{"compound": "Sn₃Ge₃Se₄Te₂", "space_group": "Cm, No. 8", "system": "As replacing Te (As_Te) (next to 4 Ge and 2 Sn), 25% As", "method": "hybrid DFT (HSE06)", "calculated gap between the highest occupied and lowest unoccupied levels [eV]": 0.000}
{"compound": "In₆AlP₅Sb₂", "space_group": "P1, No. 1", "system": "Ge replacing Sb (Ge_Sb) (site 1 of 2), 1 in 4", "method": "DFT-PBEsol", "calculated gap between the highest occupied and lowest unoccupied levels [eV]": 0.000}
{"compound": "Tl2PdBr4", "space_group": "P4/mmm", "system": "neutral Tl-on-Pd antisite, 28-atom cell", "method": "hybrid DFT (HSE06)", "calculated gap between the highest occupied and lowest unoccupied levels [eV]": 0.766, "net spin magnetic moment per cell [μB]": 1, "max. atomic spin moment m_s [μB]": 0.246}
{"compound": "HgSnAs₂", "space_group": "I4̄2d, No. 122", "system": "In replacing Sn (In_Sn), 1 in 8", "method": "hybrid DFT (HSE06)", "calculated gap between the highest occupied and lowest unoccupied levels [eV]": 0.000}
{"compound": "rock-salt tin selenide", "space_group": "Fm3̄m, No. 225", "system": "Hf replacing Sn (Hf_Sn), 6.25% Hf", "method": "hybrid DFT (HSE06)", "calculated gap between the highest occupied and lowest unoccupied levels [eV]": 0.000}
{"compound": "MgCd3Zn2O6", "space_group": "Cm", "system": "Mn substituting for Zn (site 1 of 2), 1 in 4", "method": "r2SCAN0", "calculated gap between the highest occupied and lowest unoccupied levels [eV]": 2.162, "net spin magnetic moment per cell [μB]": 5, "max. atomic spin moment m_s [μB]": 4.273}
{"compound": "InGa3Al2As6", "space_group": "P1", "system": "Ge substituting for As (site 6 of 6), 1 in 12", "method": "DFT-PBEsol", "calculated gap between the highest occupied and lowest unoccupied levels [eV]": 0.000}
{"compound": "ordered Ge₀.₈₇₅Si₀.₁₂₅", "space_group": "Pm, No. 6", "system": "neutral Ge vacancy (V_Ge) (site 2 of 7), 32-atom cell", "method": "AM05", "remark": "doubtful: the moment doesn't fit the electron count, so bands are partly filled on this k-mesh", "calculated gap between the highest occupied and lowest unoccupied levels [eV]": 0.000}
{"compound": "fergusonite yttrium tantalate", "space_group": "C2/c, No. 15", "system": "C replacing O (C_O) (3-fold site), 3.12% C", "method": "BEEF-vdW", "calculated gap between the highest occupied and lowest unoccupied levels [eV]": 1.190}
{"compound": "potassium dimolybdate", "space_group": "P1̄, No. 2", "system": "F replacing O (F_O) (site 3 of 7), 1 in 28", "method": "r2SCAN+rVV10", "calculated gap between the highest occupied and lowest unoccupied levels [eV]": 1.346}
{"compound": "Al6As5Sb", "space_group": "P3m1", "system": "Si substituting for Al (site 6 of 6), 1 in 24", "method": "AM05", "calculated gap between the highest occupied and lowest unoccupied levels [eV]": 0.000}
{"compound": "2H-silver aluminate", "system": "Pd replacing Al (Pd_Al), 1 in 8", "method": "hybrid DFT (HSE06)", "remark": "doubtful: the k-mesh, or the interpolation on it, may be too coarse", "calculated gap between the highest occupied and lowest unoccupied levels [eV]": 0.000, "net spin magnetic moment per cell [μB]": 0.500, "max. atomic spin moment m_s [μB]": 0.378}